First-principles data

LaCo3CuC [P6/mmm], Ge substituting for C, 1 in 6 by SCAN+rVV10 → electronic DOS in a window of about ±0.4 eV centered on the Fermi energy 0.736 states/eV per atom
Y2Ge2Bi [P4/mbm], neutral point defect V_Ge, 30 atoms per supercell by HSEsol → electronic DOS in a window of about ±0.4 eV centered on the Fermi energy 0.404 states/eV per atom
CaPt4P2 [P42/mnm], neutral point defect V_P, 28 atoms per supercell by HSE06 hybrid DFT → electronic DOS in a window of about ±0.4 eV centered on the Fermi energy 0.343 states/eV per atom
Mn2Ni3Ge [R-3m], point defect Sb_Ge, 1 in every 4 substituted by GGA-PBEsol → electronic DOS in a window of about ±0.4 eV centered on the Fermi energy 0.687 states/eV per atom, spin polarization near the Fermi level -22.83 %, total spin magnetic moment of the cell 33 μ_B, maximum site-projected spin moment 3.583 μ_B
Fe13Co2Pt [P4/mmm], Ni substituting for Fe (site 4 of 4), 3.85% Ni by r2SCAN meta-GGA → electronic DOS in a window of about ±0.4 eV centered on the Fermi energy 0.472 states/eV per atom, spin polarization near the Fermi level -44.25 %, total spin magnetic moment of the cell 78.73 μ_B, maximum site-projected spin moment 3.002 μ_B
Ti3Ir2Pd [P4/mmm], neutral point defect Ti_Pd, 24 atoms per supercell by HSE06 hybrid DFT → electronic DOS in a window of about ±0.4 eV centered on the Fermi energy 0.695 states/eV per atom
BaCu4As2 [R-3m], point defect Sn_As, 1 in every 8 substituted by GGA-PBEsol → electronic DOS in a window of about ±0.4 eV centered on the Fermi energy 0.315 states/eV per atom
2H-NbS2 [P63/mmc], point defect Br_S, 6.25% Br doping by HSE06 hybrid DFT (remark: doubtful: the cells may differ in a second way, such as a distortion that only some of them made, so their differences needn't come from the stated change) → electronic DOS in a window of about ±0.4 eV centered on the Fermi energy 0.400 states/eV per atom
Sr2Pt3ZnGe4 [P-4m2] by optB88-vdW → electronic DOS in a window of about ±0.4 eV centered on the Fermi energy 0.435 states/eV per atom
CaRuBi2O8 [P2/m], point defect N_O (site 1 of 3), 1 in every 16 substituted by HSE06 hybrid DFT → electronic DOS in a window of about ±0.4 eV centered on the Fermi energy 0.202 states/eV per atom
Hf2WAl3 [R-3m], point defect Sn_Al, 1 in every 12 substituted by r2SCAN+D3(BJ) → electronic DOS in a window of about ±0.4 eV centered on the Fermi energy 0.539 states/eV per atom
Sc2CrC2 [C2/m], point defect Co_Cr, 1 in every 6 substituted by HSE06 hybrid DFT → electronic DOS in a window of about ±0.4 eV centered on the Fermi energy 0.399 states/eV per atom
TiNbC [R3m], point defect P_C (site 2 of 2), 1 in every 8 substituted by DFT-LDA → electronic DOS in a window of about ±0.4 eV centered on the Fermi energy 0.672 states/eV per atom
6R-TaSe2 by HSE06+D3(BJ) → electronic DOS in a window of about ±0.4 eV centered on the Fermi energy 0.431 states/eV per atom
Ca3Ag4Al7 [P-1], neutral point defect V_Ag (6-fold site), 28 atoms per supercell by r2SCAN+D3(BJ) → electronic DOS in a window of about ±0.4 eV centered on the Fermi energy 0.361 states/eV per atom
Ru6CoCuAl8 [P4/mmm], neutral point defect V_Ru (site 4 of 4), 32 atoms per supercell by HSE06 hybrid DFT (remark: doubtful) → electronic DOS in a window of about ±0.4 eV centered on the Fermi energy 0.300 states/eV per atom
Heusler Co2MnGa, point defect Cu_Mn, 1 in every 8 substituted by r2SCAN meta-GGA → electronic DOS in a window of about ±0.4 eV centered on the Fermi energy 0.685 states/eV per atom, spin polarization near the Fermi level -14.54 %, total spin magnetic moment of the cell 37.51 μ_B, maximum site-projected spin moment 3.194 μ_B
V2MoSi [P42/mmc], point defect Hf_V, 1 in every 16 substituted by HSE06 hybrid DFT (remark: doubtful: the average over energy may be far from the value at the Fermi level itself, and can even change the other way) → electronic DOS in a window of about ±0.4 eV centered on the Fermi energy 0.550 states/eV per atom
Zr2O [P312], neutral point defect V_Zr (site 1 of 2), 36 atoms per supercell by GGA-PBEsol → electronic DOS in a window of about ±0.4 eV centered on the Fermi energy 0.507 states/eV per atom
ordered Sn0.5Si3.5C [Cm] by HSE06 hybrid DFT → electronic DOS in a window of about ±0.4 eV centered on the Fermi energy 0.017 states/eV per atom
W4Ni9 [R-3m], neutral point defect V_Ni (6-fold site), 52 atoms per supercell by r2SCAN+rVV10 → electronic DOS in a window of about ±0.4 eV centered on the Fermi energy 1.063 states/eV per atom
Hf2Ti5N7 [R-3m], Pb substituting for Ti (site 3 of 3), 20% Pb by GGA-PBEsol → electronic DOS in a window of about ±0.4 eV centered on the Fermi energy 0.293 states/eV per atom
Pt3Al [I4/mcm], point defect Mg_Al, 12.5% Mg doping by r2SCAN-L → electronic DOS in a window of about ±0.4 eV centered on the Fermi energy 0.570 states/eV per atom
L12 VIr3, point defect Pt_V, 1 in every 8 substituted by rev-vdW-DF2 → electronic DOS in a window of about ±0.4 eV centered on the Fermi energy 0.755 states/eV per atom
Hf3Zr3CoSb2 [P-62m] by r2SCAN+SOC → electronic DOS in a window of about ±0.4 eV centered on the Fermi energy 0.750 states/eV per atom
CaPd4Ga6 [P-6m2] by HISS → electronic DOS in a window of about ±0.4 eV centered on the Fermi energy 0.271 states/eV per atom
HfPdIn2 [P4/mmm] by r2SCAN+SOC → electronic DOS in a window of about ±0.4 eV centered on the Fermi energy 0.390 states/eV per atom
TaNi2Te3, two-dimensional crystal by HSE06 hybrid DFT → electronic DOS in a window of about ±0.4 eV centered on the Fermi energy 0.267 states/eV per atom
In7Sn3 [P63mc], point defect Pb_In (6-fold site), 1 in every 28 substituted by BEEF-vdW → electronic DOS in a window of about ±0.4 eV centered on the Fermi energy 0.512 states/eV per atom
ordered Mg0.2Zn0.8 [C2/m], neutral point defect V_Zn, 30 atoms per supercell by GGA-PBEsol → electronic DOS in a window of about ±0.4 eV centered on the Fermi energy 0.324 states/eV per atom
TiWCo3Al3 [P-4m2], point defect Hf_W, 1 in every 4 substituted by r2SCAN meta-GGA → electronic DOS in a window of about ±0.4 eV centered on the Fermi energy 0.615 states/eV per atom, spin polarization near the Fermi level -14.77 %, total spin magnetic moment of the cell 22.38 μ_B, maximum site-projected spin moment 1.738 μ_B
Ta4Pt [I4/m], point defect Pd_Pt, 1 in every 5 substituted by r2SCAN+rVV10 → electronic DOS in a window of about ±0.4 eV centered on the Fermi energy 0.721 states/eV per atom